Simulation summary

ωB97M-V//ωB97X-D3(BJ) run on the gas-phase dissociative electron attachment e⁻ + PMe2(SMe) → PMe(SMe) + CH3⁻ (remark: not checked against measurements) finished: thermochemical onset at 0 K = 2.88 eV
B2GP-PLYP-D3(BJ)//ωB97X-D3(BJ) run on gas-phase dissociative ionization e⁻ + InH2(NMe2) → InH2⁺ + NMe2 + 2 e⁻ (remark: not checked against measurements) finished: thermochemical onset at 0 K = 9.43 eV